Ag2CdSnTe3Se (Cm), (010) surface by DFT (r2SCAN) (remark: on (010), C next to Ag and Cd, H to Te) → energy of CH4's fragments side by side in r2SCAN 1.36 eV
Ce2InO2 (I4/mmm), (103) surface by DFT (r2SCAN) (remark: on (103), next to Ce and In) → energy of CH4's fragments side by side in r2SCAN 0.15 eV
Cu3AsSe3S (010) surface (Cm, #8) by DFT (r2SCAN) (remark: on (010), next to Se) → energy of CH4's fragments side by side in r2SCAN 0.50 eV
RuHoGe (101) surface (Pnma, #62) by DFT (r2SCAN) (remark: on (101), next to Ho and Ru) → energy of CH4's fragments side by side in r2SCAN -0.65 eV
MnNi2 (P4/mmm), (113) surface by DFT (r2SCAN) (remark: on (113), next to Mn and Ni) → energy of CH4's fragments side by side in r2SCAN -0.06 eV
ordered Mg0.5Cd0.5Po (11-20) surface (R3m, #160) by DFT (r2SCAN) (remark: on (11−20), C next to Cd, H to Po) → energy of CH4's fragments side by side in r2SCAN 1.97 eV
Sc2CoSn6 (Cmmm), (010) surface by DFT (r2SCAN) (remark: on the Sc side of (010), next to Sc) → energy of CH4's fragments side by side in r2SCAN 0.70 eV
SrCu4In2 (I4/mcm), (310) surface by DFT (r2SCAN) (remark: on (310), C next to Sr, H to Cu) → energy of CH4's fragments side by side in r2SCAN -0.06 eV
InMn3C (100) surface (Pm-3m, #221) by DFT (r2SCAN) (remark: on the Mn2C side of (100), next to Mn) → energy of CH4's fragments side by side in r2SCAN 0.89 eV
rock salt HfC (100) surface by DFT (r2SCAN) (remark: on (100), C next to Hf, H to C) → energy of CH4's fragments side by side in r2SCAN 0.77 eV
Sn5Cu6 (112) surface (C2/c, #15) by DFT (r2SCAN) (remark: on (112), C next to Sn, H to Cu) → energy of CH4's fragments side by side in r2SCAN 0.39 eV
Bi4Au3Nd3 (110) surface (I-43d, #220) by DFT (r2SCAN) (remark: on (110), C next to Nd, H to Au and Nd) → energy of CH4's fragments side by side in r2SCAN 0.88 eV